Relaxed structures from a DFT study of these cases:
- an O vacancy with added H near the interface of orthorhombic HfO2(100) on amorphous SiO2
- an O vacancy near the interface of orthorhombic HfO2(100) on amorphous SiO2

They can include metastable forms and reference structures, such as a clean host or a free molecule. Learned potentials proposed many of the starting structures, and made any amorphous part.

A periodic cell (HHf50O173Si37, charge +2, net moment 1 μB), relaxed in r2SCAN:
261
Lattice="11.2608 0 0 0.0512 11.2991 0 0 0 25.829" pbc="T T T"
O 11.137 10.251 0.021
O 6.686 1.1 0.12
O 2.844 6.03 0.151
O 4.91 7.668 0.212
O 9.251 1.923 0.302
O 0.31 6.771 0.313
O 7.214 8.86 0.27
O 4.832 4.15 0.417
O 2.425 10.929 0.382
Hf 2.396 1.854 0.922
Hf 9.057 4.126 0.93
Hf 1.067 4.958 0.899
Hf 3.523 9.296 1.043
Hf 11.23 8.593 1.157
Hf 6.785 10.712 1.227
Hf 5.871 2.803 1.331
Hf 4.598 5.891 1.256
Hf 10.415 0.627 1.415
Hf 8.18 7.397 1.385
O 8.737 10.714 1.743
O 4.211 1.611 1.781
O 10.849 3.712 1.835
O 6.533 6.196 1.862
O 1.83 8.439 1.879
O 0.933 1.114 2.447
O 7.66 3.342 2.407
O 2.011 3.418 2.421
O 5.315 10.082 2.399
O 9.877 7.923 2.535
O 8.844 5.607 2.575
O 4.136 7.916 2.644
O 6.462 1.039 2.702
O 3.224 5.596 2.656
O 10.989 10.207 2.663
O 5.284 3.99 3.041
O 0.712 6.132 2.953
O 7.467 8.623 3.01
O 3.008 10.698 3.038
O 9.758 1.633 3.115
Hf 4.589 0.535 3.577
Hf 0.255 2.864 3.584
Hf 7.013 5.117 3.616
Hf 2.393 7.32 3.582
Hf 9.216 9.683 3.677
Hf 5.613 8.582 3.944
Hf 7.911 1.831 3.984
Hf 3.409 4.081 3.986
Hf 10.253 6.304 3.99
Hf 1.25 10.86 3.958
O 3.466 1.976 4.466
O 10.29 4.241 4.52
O 5.788 6.516 4.481
O 1.238 8.77 4.505
O 8.038 11.072 4.514
O 0.498 1.312 5.027
O 7.263 3.579 5.044
O 9.514 8.102 5.035
O 5.024 10.344 5.028
O 2.722 5.831 5.1
O 1.651 3.567 5.206
O 8.411 5.832 5.208
O 10.651 10.366 5.236
O 6.121 1.324 5.281
O 3.916 8.076 5.264
O 4.633 4.268 5.727
O 0.142 6.535 5.741
O 6.89 8.815 5.703
O 2.426 11.061 5.742
O 9.107 2.041 5.757
Hf 2.297 1.821 6.236
Hf 4.543 6.339 6.242
Hf 0.052 8.632 6.226
Hf 6.8 10.883 6.242
Hf 9.06 4.1 6.251
Hf 10.313 0.649 6.562
Hf 5.846 2.893 6.613
Hf 1.351 5.146 6.618
Hf 8.061 7.426 6.557
Hf 3.628 9.665 6.6
O 6.376 6.231 7.13
O 1.887 8.538 7.139
O 8.622 10.809 7.123
O 4.093 1.782 7.215
O 10.871 3.993 7.189
O 0.82 1.174 7.612
O 9.83 7.978 7.616
O 7.613 3.457 7.697
O 3.13 5.67 7.658
O 5.388 10.228 7.683
O 8.752 5.691 7.841
O 10.981 10.206 7.809
O 6.478 1.195 7.9
O 1.982 3.403 7.878
O 4.24 7.98 7.893
O 9.731 1.757 8.417
O 5.28 3.967 8.426
O 0.756 6.284 8.371
O 7.462 8.517 8.364
O 3.041 10.8 8.377
Hf 2.462 7.451 8.833
Hf 9.129 9.756 8.833
Hf 4.715 0.64 8.922
Hf 0.185 2.887 8.873
Hf 6.923 5.244 8.886
Hf 10.136 6.517 9.144
Hf 1.186 10.875 9.11
Hf 3.467 3.998 9.249
Hf 7.883 1.923 9.266
Hf 5.658 8.676 9.314
O 5.648 6.594 9.747
O 1.218 8.816 9.698
O 8.025 11.178 9.808
O 3.519 1.939 9.973
O 10.527 4.478 9.951
O 0.554 1.287 10.184
O 2.749 5.799 10.166
O 9.52 8.22 10.215
O 4.995 10.441 10.345
O 10.586 10.457 10.345
O 7.321 3.724 10.37
O 8.424 5.963 10.384
O 1.658 3.477 10.48
O 6.158 1.48 10.56
O 3.837 8.166 10.634
O 0.03 6.751 11.006
O 6.91 8.912 11.013
O 9.193 2.248 11.076
O 4.593 4.269 11.075
O 2.172 10.92 11.057
Hf 1.121 5.196 11.359
Hf 0.042 8.803 11.399
Hf 2.168 1.63 11.531
Hf 9.054 4.278 11.474
Hf 4.399 6.325 11.489
Hf 6.785 10.945 11.611
Hf 10.149 0.58 11.717
Hf 8.136 7.519 11.852
Hf 5.992 3.018 12.014
Hf 3.453 9.718 12.07
O 6.364 6.179 12.15
O 1.837 8.49 12.349
O 8.536 11.136 12.444
O 10.955 4.106 12.511
H 0.439 1.442 12.558
O 2.435 5.904 12.731
O 9.778 8.295 12.81
O 3.487 0.768 12.874
O 6.131 1.193 13.038
O 8.833 5.766 12.971
O 10.987 10.388 12.977
O 5.232 10.252 13.103
O 7.626 3.686 13.162
O 1.981 3.232 13.275
O 4.547 7.292 13.345
O 4.63 3.193 13.473
Si 6.09 6.932 13.638
O 7.21 8.061 13.592
Si 4.856 0.446 13.741
Si 0.473 3.736 13.88
Si 10.231 9.335 13.994
O 2.595 9.69 13.999
Si 7.953 5.007 14.144
Si 3.323 3.42 14.323
Si 2.25 5.939 14.385
O 0.808 5.15 14.592
O 6.575 5.733 14.648
O 11.007 2.575 14.664
O 0.205 8.621 14.744
O 3.345 4.905 14.945
Si 1.768 8.809 15.101
O 9.11 9.642 15.104
O 2.343 7.302 15.183
O 4.772 0.646 15.355
O 8.908 4.889 15.436
O 2.903 2.35 15.456
O 0.366 0.293 15.894
Si 11.019 1.771 16.081
Si 4.132 1.791 16.36
O 9.455 7.35 16.381
O 9.471 1.601 16.491
O 5.076 3.116 16.501
Si 9.155 8.941 16.595
O 1.782 9.514 16.565
Si 9.435 5.771 16.725
O 0.562 2.683 17.148
Si 0.567 10.47 17.08
O 10.842 5.098 17.153
O 7.498 3.105 17.268
O 10.428 9.658 17.323
O 7.748 9.146 17.402
Si 6.035 3.575 17.729
Si 8.685 2.167 17.787
O 3.691 1.353 17.853
O 8.565 5.548 18.04
Si 11.098 3.793 18.094
O 6.048 5.145 18.147
O 0.919 11.291 18.427
O 8.06 0.931 18.599
O 9.747 3.059 18.637
Si 7.053 8.903 18.881
O 5.579 2.709 19.011
Si 7.305 5.8 18.986
O 5.44 9.034 19.156
Si 4.268 1.821 19.326
O 0.749 4.207 19.334
O 7.31 7.371 19.274
O 1.253 6.827 19.637
Si 8.441 0.086 19.922
O 7.774 9.944 19.885
Si 0.357 10.901 19.903
O 0.557 9.317 19.968
O 10.07 11.232 19.999
O 4.724 0.511 20.123
Si 1.175 5.37 20.348
O 3.306 2.648 20.353
O 7.48 5.054 20.402
O 3.065 8.66 20.366
Si 1.527 8.172 20.506
Si 4.667 8.744 20.577
O 2.649 5.093 20.917
O 1.042 0.408 21.076
O 8.009 0.933 21.203
O 5.099 4.344 21.155
O 5.189 7.394 21.311
Si 3.591 3.893 21.393
O 0.179 5.46 21.629
Si 4.701 0.147 21.706
Si 6.59 4.61 21.676
O 5.034 9.869 21.689
O 1.028 7.904 22.031
O 7.221 3.257 22.263
O 3.286 0.444 22.367
Si 7.258 1.66 22.394
Si 1.708 0.655 22.512
O 5.783 1.019 22.529
O 6.484 5.751 22.827
Si 0.423 6.586 22.776
Si 5.453 7.003 22.863
O 3.409 3.66 22.996
O 1.405 2.136 23.102
O 4.066 6.692 23.625
O 10.326 6.747 23.634
O 1.23 10.891 23.632
O 6.163 8.206 23.719
O 8.113 1.397 23.754
O 1.582 6.203 23.828
Si 2.522 2.846 24.081
Si 2.79 6.955 24.616
O 3.313 1.743 24.943
O 2.616 8.484 25.13
Si 7.896 1.934 25.233
Si 10.118 6.439 25.223
Si 5.852 8.689 25.206
Si 1.129 11.084 25.213
O 1.867 3.583 25.442
O 10.613 4.783 25.478
O 7.399 3.434 25.596
O 5.178 10.116 25.594
O 0.575 1.253 25.745
O 8.578 5.898 25.796
O 9.621 7.991 25.812

A periodic cell (HHf50O173Si37, charge -1), relaxed in r2SCAN:
261
Lattice="11.2608 0 0 0.0512 11.2991 0 0 0 25.829" pbc="T T T"
O 9.641 7.983 0.004
O 11.16 10.231 0.033
O 6.704 1.075 0.119
O 2.872 6.019 0.169
O 4.929 7.644 0.224
O 9.27 1.892 0.268
O 0.337 6.771 0.327
O 7.231 8.852 0.268
O 4.865 4.152 0.402
O 2.446 10.925 0.395
Hf 9.068 4.116 0.941
Hf 2.401 1.849 0.951
Hf 1.088 4.961 0.959
Hf 3.542 9.304 1.106
Hf 11.246 8.585 1.192
Hf 5.876 2.793 1.338
Hf 4.616 5.871 1.297
Hf 6.803 10.699 1.258
Hf 10.419 0.62 1.438
Hf 8.193 7.388 1.404
O 8.754 10.708 1.741
O 4.223 1.6 1.78
O 10.859 3.679 1.83
O 6.555 6.189 1.862
O 1.846 8.422 1.889
O 7.667 3.321 2.399
O 2.011 3.4 2.415
O 5.314 10.055 2.399
O 0.946 1.095 2.459
O 8.857 5.589 2.561
O 9.888 7.906 2.555
O 6.463 1.019 2.704
O 3.201 5.57 2.656
O 4.144 7.883 2.65
O 10.992 10.198 2.674
O 0.712 6.104 2.942
O 5.284 4.004 3.009
O 7.477 8.628 2.993
O 3.013 10.671 3.028
O 9.76 1.619 3.111
Hf 4.597 0.518 3.609
Hf 0.258 2.844 3.612
Hf 7.031 5.102 3.636
Hf 2.41 7.303 3.62
Hf 9.239 9.663 3.721
Hf 7.914 1.808 4.014
Hf 3.412 4.062 4.01
Hf 10.259 6.283 4.017
Hf 5.629 8.562 3.969
Hf 1.256 10.842 3.99
O 3.463 1.962 4.446
O 10.279 4.215 4.502
O 5.788 6.494 4.462
O 1.235 8.751 4.496
O 8.048 11.051 4.514
O 0.492 1.297 5.042
O 7.258 3.557 5.034
O 9.519 8.082 5.05
O 5.028 10.318 5.015
O 2.725 5.809 5.107
O 1.653 3.547 5.183
O 8.423 5.809 5.191
O 3.916 8.052 5.244
O 6.132 1.293 5.271
O 10.665 10.345 5.257
O 4.641 4.248 5.703
O 0.152 6.509 5.722
O 6.907 8.786 5.682
O 2.426 11.043 5.729
O 9.106 2.007 5.757
Hf 2.273 1.809 6.274
Hf 9.061 4.073 6.281
Hf 4.541 6.329 6.271
Hf 0.067 8.609 6.276
Hf 6.806 10.854 6.272
Hf 10.314 0.629 6.635
Hf 5.82 2.866 6.635
Hf 1.347 5.118 6.648
Hf 8.084 7.404 6.595
Hf 3.601 9.637 6.624
O 4.103 1.71 7.141
O 10.887 3.943 7.145
O 6.387 6.214 7.092
O 1.9 8.474 7.116
O 8.634 10.762 7.151
O 9.867 7.928 7.637
O 5.372 10.184 7.628
O 0.832 1.142 7.652
O 7.601 3.417 7.683
O 3.138 5.636 7.668
O 1.992 3.373 7.845
O 8.743 5.663 7.808
O 11.014 10.182 7.828
O 6.476 1.129 7.894
O 4.241 7.929 7.851
O 0.756 6.221 8.345
O 7.492 8.512 8.333
O 9.719 1.705 8.418
O 5.237 3.938 8.382
O 3.025 10.755 8.375
Hf 4.694 0.631 8.917
Hf 0.193 2.862 8.932
Hf 6.913 5.203 8.888
Hf 2.483 7.395 8.895
Hf 9.206 9.693 8.868
Hf 10.169 6.374 9.195
Hf 7.859 1.914 9.294
Hf 3.408 4.057 9.298
Hf 5.665 8.636 9.276
Hf 1.201 10.845 9.254
O 5.646 6.549 9.671
O 1.215 8.748 9.666
O 10.221 4.297 9.774
O 3.487 1.968 9.881
O 8.179 11.179 9.923
O 2.729 5.811 10.226
O 9.55 8.121 10.219
O 5.091 10.403 10.207
O 0.551 1.279 10.263
O 1.566 3.562 10.439
O 7.228 3.716 10.36
O 8.361 5.949 10.376
O 10.646 10.333 10.364
O 6.089 1.437 10.53
O 3.85 8.161 10.552
O 4.596 4.256 11.037
O 11.269 6.488 11.03
O 6.91 8.862 10.954
O 8.948 2.158 11.064
O 2.281 10.88 11.13
Hf 0.111 8.607 11.424
Hf 2.241 1.723 11.516
Hf 8.989 4.233 11.453
Hf 4.415 6.366 11.45
Hf 6.628 10.899 11.584
Hf 9.744 0.37 11.692
Hf 8.198 7.532 11.843
Hf 1.187 5.085 11.918
Hf 5.916 3.045 12.08
O 6.357 6.284 12.149
O 1.777 8.307 12.341
Hf 3.316 9.523 12.296
O 10.803 3.726 12.396
O 8.333 10.812 12.549
H 0.788 1.422 12.771
O 2.909 5.901 12.775
O 3.577 1.039 12.884
O 2.216 3.346 12.9
O 8.812 5.776 12.948
O 9.865 8.226 12.872
O 10.949 10.413 12.943
O 6.163 1.236 13.053
O 5.181 10.339 13.06
Si 10.809 2.277 13.237
O 7.527 3.765 13.18
O 4.615 7.673 13.193
O 4.721 3.466 13.622
Si 6.091 7.138 13.574
O 7.286 8.179 13.559
Si 4.854 0.522 13.739
O 0.726 5.77 13.785
Si 10.309 9.346 13.995
Si 7.861 5.109 14.114
Si 3.21 3.509 14.2
O 2.753 9.864 14.206
Si 2.211 6.096 14.296
O 6.517 5.926 14.614
O 0.063 2.622 14.733
O 0.308 8.779 14.82
O 2.912 4.857 15.061
O 9.173 9.642 15.115
O 2.473 7.407 15.182
Si 1.888 8.921 15.174
O 2.911 2.354 15.325
O 4.836 0.711 15.363
O 8.762 4.952 15.449
O 0.435 0.285 15.975
Si 11.173 1.805 16.099
Si 4.118 1.883 16.274
O 9.584 1.699 16.45
O 9.51 7.358 16.397
O 5.069 3.196 16.505
Si 9.201 8.947 16.588
Si 9.441 5.771 16.682
O 1.813 9.488 16.72
O 10.85 5.046 17.034
Si 0.588 10.456 17.144
O 0.661 2.661 17.254
O 7.521 3.09 17.267
O 7.771 9.134 17.386
O 10.425 9.673 17.392
Si 8.757 2.192 17.739
Si 6.061 3.586 17.712
O 3.667 1.449 17.791
Si 11.132 3.815 18.064
O 6.118 5.155 18.148
O 8.655 5.577 18.072
O 0.84 0.003 18.5
O 8.17 0.918 18.533
O 9.777 3.093 18.633
Si 7.074 8.908 18.854
O 5.592 2.726 19.004
Si 7.369 5.813 18.982
O 5.457 9.029 19.136
Si 4.247 1.866 19.265
O 0.734 4.309 19.315
O 7.339 7.385 19.286
O 1.297 6.89 19.67
Si 8.441 0.114 19.9
O 7.762 9.977 19.859
Si 0.339 10.929 19.968
O 4.657 0.532 20.064
O 0.551 9.349 20.075
O 10.051 11.23 20.127
O 3.318 2.69 20.335
O 7.512 5.08 20.412
Si 1.193 5.424 20.354
O 3.089 8.735 20.393
Si 1.562 8.22 20.559
Si 4.698 8.786 20.568
O 2.659 5.116 20.93
O 1.021 0.467 21.12
O 7.936 1.004 21.13
O 5.114 4.376 21.163
O 5.19 7.437 21.322
Si 3.604 3.913 21.397
O 0.198 5.504 21.637
O 5.102 9.93 21.649
Si 4.688 0.194 21.652
Si 6.606 4.651 21.676
O 1.097 7.916 22.087
O 7.241 3.308 22.284
O 3.282 0.43 22.354
Si 7.235 1.707 22.369
Si 1.714 0.675 22.546
O 5.738 1.114 22.465
O 6.503 5.798 22.818
Si 0.463 6.598 22.811
Si 5.455 7.035 22.872
O 3.424 3.662 22.997
O 1.424 2.156 23.134
O 4.076 6.691 23.626
O 8.077 1.389 23.725
O 10.36 6.758 23.657
O 6.152 8.24 23.726
O 1.245 10.899 23.653
O 1.615 6.186 23.851
Si 2.549 2.861 24.113
Si 2.816 6.954 24.649
O 3.336 1.744 24.952
O 2.641 8.483 25.142
Si 7.903 1.913 25.225
Si 10.145 6.435 25.25
Si 5.854 8.685 25.234
Si 1.147 11.074 25.24
O 1.892 3.588 25.467
O 10.638 4.784 25.499
O 7.418 3.416 25.584
O 5.181 10.108 25.619
O 0.59 1.244 25.757
O 8.596 5.89 25.791

A periodic cell (HHf50O173Si37, charge -1), relaxed in r2SCAN:
261
Lattice="11.2608 0 0 0.0512 11.2991 0 0 0 25.829" pbc="T T T"
O 9.643 7.972 0.001
O 11.163 10.221 0.033
O 6.703 1.067 0.133
O 2.87 6.01 0.166
O 4.929 7.636 0.22
O 9.269 1.89 0.28
O 0.339 6.761 0.324
O 7.232 8.841 0.264
O 4.856 4.139 0.415
O 2.449 10.918 0.395
Hf 2.402 1.842 0.95
Hf 9.07 4.109 0.952
Hf 1.088 4.954 0.967
Hf 3.542 9.295 1.107
Hf 11.249 8.574 1.191
Hf 4.615 5.867 1.296
Hf 6.806 10.686 1.263
Hf 10.422 0.611 1.443
Hf 5.875 2.786 1.352
Hf 8.193 7.378 1.403
O 8.758 10.7 1.741
O 4.222 1.588 1.779
O 10.861 3.673 1.839
O 6.556 6.178 1.866
O 1.849 8.411 1.89
O 7.671 3.311 2.412
O 2.013 3.391 2.422
O 5.314 10.044 2.4
O 0.95 1.086 2.459
O 8.858 5.581 2.567
O 4.149 7.871 2.65
O 9.89 7.896 2.552
O 6.462 1.01 2.714
O 3.206 5.559 2.659
O 10.995 10.188 2.675
O 0.715 6.096 2.943
O 5.288 3.989 3.024
O 7.479 8.624 2.988
O 3.015 10.658 3.028
O 9.764 1.609 3.118
Hf 4.596 0.507 3.611
Hf 0.263 2.834 3.619
Hf 7.033 5.091 3.644
Hf 2.415 7.292 3.624
Hf 9.242 9.654 3.721
Hf 7.916 1.8 4.022
Hf 3.416 4.053 4.019
Hf 10.263 6.273 4.02
Hf 5.634 8.552 3.97
Hf 1.259 10.832 3.993
O 3.467 1.953 4.447
O 10.289 4.207 4.513
O 5.797 6.486 4.468
O 1.239 8.74 4.497
O 8.053 11.043 4.512
O 0.497 1.286 5.041
O 7.263 3.55 5.047
O 9.523 8.071 5.045
O 5.035 10.31 5.016
O 2.728 5.799 5.11
O 1.66 3.535 5.199
O 8.43 5.799 5.197
O 3.922 8.041 5.245
O 6.143 1.287 5.287
O 10.673 10.336 5.26
O 4.643 4.238 5.713
O 0.159 6.5 5.724
O 6.913 8.78 5.68
O 2.439 11.034 5.73
O 9.112 2.002 5.764
Hf 2.287 1.796 6.282
Hf 9.06 4.064 6.292
Hf 4.55 6.315 6.278
Hf 0.069 8.597 6.275
Hf 6.817 10.851 6.279
Hf 10.32 0.625 6.634
Hf 8.08 7.393 6.595
Hf 3.625 9.63 6.619
Hf 5.825 2.857 6.657
Hf 1.349 5.108 6.656
O 4.11 1.703 7.148
O 6.391 6.195 7.102
O 1.907 8.484 7.12
O 8.647 10.755 7.134
O 10.885 3.938 7.164
O 0.843 1.125 7.64
O 9.864 7.918 7.627
O 5.393 10.177 7.631
O 7.608 3.411 7.702
O 3.137 5.631 7.673
O 8.738 5.653 7.819
O 4.257 7.924 7.847
O 11.011 10.172 7.831
O 6.484 1.146 7.923
O 1.976 3.372 7.873
O 0.754 6.225 8.347
O 7.498 8.502 8.327
O 9.73 1.709 8.434
O 5.234 3.93 8.402
O 3.057 10.741 8.376
Hf 6.919 5.178 8.916
Hf 2.498 7.382 8.88
Hf 9.185 9.699 8.875
Hf 4.718 0.624 8.956
Hf 0.185 2.866 8.952
Hf 10.156 6.376 9.181
Hf 1.227 10.807 9.193
Hf 7.873 1.916 9.337
Hf 3.403 4.009 9.322
Hf 5.681 8.643 9.281
O 5.652 6.537 9.678
O 1.235 8.747 9.659
O 10.243 4.311 9.801
O 8.141 11.18 9.842
O 3.499 1.958 9.866
O 0.554 1.207 10.209
O 2.705 5.802 10.239
O 9.558 8.128 10.21
O 5.139 10.394 10.222
O 7.235 3.691 10.392
O 8.373 5.945 10.399
O 10.662 10.331 10.371
O 1.575 3.523 10.523
O 3.86 8.138 10.528
O 6.121 1.421 10.589
O 6.972 8.888 10.939
O 11.258 6.546 11.007
O 9.05 2.178 11.127
O 4.583 4.257 11.05
O 2.34 10.865 11.142
Hf 4.423 6.347 11.442
Hf 0.132 8.618 11.416
Hf 2.2 1.614 11.549
Hf 8.989 4.236 11.512
Hf 6.77 10.917 11.595
Hf 10.057 0.49 11.678
Hf 8.229 7.552 11.843
Hf 1.174 5.194 11.873
O 6.356 6.367 12.143
Hf 5.788 2.983 12.152
O 1.802 8.272 12.318
Hf 3.377 9.461 12.28
O 8.53 10.95 12.44
O 10.815 3.914 12.459
O 3.976 1.426 12.64
O 2.952 5.83 12.817
O 9.881 8.306 12.863
O 8.777 5.82 12.985
O 5.164 10.44 13.009
O 11.036 10.487 13.001
Si 0.274 2.517 13.139
O 1.911 3.337 13.099
O 6.389 1.249 13.177
O 7.423 3.83 13.182
O 4.6 7.745 13.152
H 1.552 1.089 13.267
O 7.274 8.283 13.529
Si 6.086 7.234 13.551
Si 4.971 0.624 13.687
O 4.595 3.635 13.675
O 0.716 5.934 13.726
Si 10.345 9.401 14.003
Si 7.787 5.154 14.118
O 2.775 9.895 14.158
Si 3.112 3.57 14.295
Si 2.192 6.156 14.293
O 6.476 6.033 14.612
O 11.099 2.535 14.684
O 0.335 8.793 14.818
O 2.734 4.891 15.149
Si 1.919 8.967 15.148
O 9.202 9.679 15.124
O 2.529 7.461 15.158
O 4.798 0.766 15.307
O 2.851 2.366 15.361
O 8.67 4.969 15.462
O 0.387 0.264 15.97
Si 11.063 1.757 16.074
Si 4.091 1.894 16.271
O 9.48 7.367 16.372
O 9.496 1.617 16.482
O 5.015 3.226 16.503
Si 9.21 8.958 16.588
Si 9.393 5.782 16.669
O 1.854 9.526 16.695
O 10.802 5.047 16.995
Si 0.603 10.448 17.142
O 0.573 2.65 17.191
O 7.472 3.103 17.244
O 7.783 9.155 17.396
O 10.456 9.639 17.4
Si 8.686 2.189 17.747
Si 6.022 3.614 17.701
O 3.671 1.43 17.785
Si 11.078 3.813 18.023
O 6.093 5.182 18.134
O 8.635 5.597 18.076
O 0.928 11.285 18.498
O 8.06 0.959 18.58
O 9.724 3.101 18.608
Si 7.066 8.919 18.856
O 5.56 2.756 18.995
Si 7.345 5.825 18.98
O 5.444 9.037 19.129
Si 4.24 1.864 19.26
O 0.694 4.307 19.27
O 7.323 7.396 19.29
O 1.258 6.885 19.653
Si 8.415 0.121 19.907
O 7.746 9.979 19.873
Si 0.327 10.929 19.952
O 10.038 11.253 20.026
O 4.678 0.541 20.06
O 0.524 9.348 20.091
O 3.294 2.674 20.326
Si 1.16 5.411 20.322
O 7.479 5.076 20.401
O 3.067 8.716 20.37
Si 1.537 8.21 20.549
Si 4.676 8.78 20.556
O 2.631 5.099 20.887
O 0.973 0.465 21.128
O 7.968 0.972 21.183
O 5.084 4.369 21.163
O 5.175 7.435 21.314
Si 3.573 3.905 21.382
Si 4.676 0.193 21.647
O 0.184 5.484 21.623
O 5.062 9.924 21.644
Si 6.579 4.641 21.668
O 1.086 7.894 22.077
O 3.26 0.449 22.322
O 7.218 3.295 22.267
Si 7.228 1.696 22.384
Si 1.691 0.674 22.542
O 5.734 1.093 22.473
O 6.485 5.79 22.809
Si 0.456 6.575 22.802
Si 5.442 7.032 22.864
O 3.386 3.662 22.983
O 1.395 2.15 23.139
O 4.065 6.688 23.62
O 8.068 1.398 23.742
O 10.356 6.734 23.654
O 6.145 8.234 23.719
O 1.25 10.889 23.653
O 1.609 6.17 23.844
Si 2.527 2.856 24.109
Si 2.806 6.945 24.645
O 3.323 1.739 24.941
O 2.633 8.473 25.142
Si 7.899 1.911 25.243
Si 10.145 6.422 25.25
Si 5.853 8.678 25.23
Si 1.15 11.065 25.241
O 1.885 3.581 25.471
O 10.637 4.774 25.507
O 7.411 3.412 25.603
O 5.182 10.101 25.619
O 0.589 1.234 25.759
O 8.596 5.88 25.795
